Computed values

According to r²SCAN+rVV10, Rb₂ReOCl₅ (I4mm, #107) has a per-atom electron population of the occupied Cl(3p) states of 5.5 and an occupied Cl 3p band center relative to the valence band maximum of -3.40 eV.

At the r²SCAN shifted to the HSE06 gap with spin–orbit coupling level, KUO3Br (Cmcm) shows a direct-transition absorption onset at α = 1 × 10⁴ cm⁻¹ of 3.22 eV, a theoretical absorption edge offset above E_g of 0.05 eV, a direct-transition absorption onset at α = 10 × 10⁴ cm⁻¹ of 3.59 eV, an α at 589 nm (direct transitions only) of 0.00 per μm and a limiting efficiency of a 0.5-micrometre-thick solar cell based on the direct absorption spectrum of 2.5 %.

According to r²SCAN, CdRhPuO₆ (P3̄1c, #163) has an energy above the ground-state hull of 56 meV atom⁻¹, an E_coh per atom of 4.72 eV/atom, a calculated density of 7.93 g/cm3 and a heat of formation with spin-orbit effects included of -1.806 eV/atom.

At the r²SCAN+rVV10 level, ScNb₄Te₈ (P6₃/mmc, #194) shows a mean net atomic charge of Sc from Bader analysis of 1.62 e, a mean net atomic charge of Nb from Bader analysis of 1.13 e and a mean net atomic charge of Te from Bader analysis of -0.77 e.

According to r²SCAN+U, Na₃WF₈ (C2/c, #15) has an energy separation between the spin-up and spin-down valence band maxima of 2.48 eV and a CBM offset between the two spin channels of 0.07 eV.

At the r²SCAN level, Y3Co2 (Cmmm) shows a theoretical bandgap of 0.00 eV.

According to r²SCAN, GdNiSb₂ (P4/nmm, #129) has a magnitude of the Ni quadrupole coupling constant of 4.23 MHz and a highest pure quadrupole resonance frequency of nickel of 2.12 MHz.

According to HSE06, SeS2 (C2) has a theoretical smallest direct gap of 2.70 eV and a bandgap calculated with spin–orbit coupling (SOC) of 2.28 eV.

At the r²SCAN level, K₂BeSi₄O₁₀ (P2₁/c, #14) shows a r²SCAN energy gap without spin-orbit interaction of 5.48 eV.

According to r²SCAN, KAgPd₂F₈ (P2/m, #10) has a per-atom electron population of the occupied F(2p) states of 5.6 and an occupied F 2p band center relative to the valence band maximum of -3.88 eV.

According to r²SCAN, Y₃Ni₂Ir₇ (R3̄m, #166) has a shear elastic modulus of 79.2 GPa, an elastic modulus of 212 GPa, a Poisson's ratio of 0.34, a calculated density of 14.3 g/cm3, a bulk modulus of 219 GPa and a universal anisotropy index A^U of 0.56.

At the r²SCAN level, La2YFeSn (P4/mmm) shows a free-carrier plasma frequency of 3.68 eV, a r.m.s. Fermi speed of 5.16 ×10⁵ m/s, a ρ_0λ product of 20.6 ×10⁻¹⁶ Ω m², a minimum plasma frequency of 2.64 eV, a maximum plasma frequency of 4.10 eV and a resistivity scaling figure of merit ρλ for the best axis of 17.5 ×10⁻¹⁶ Ω m².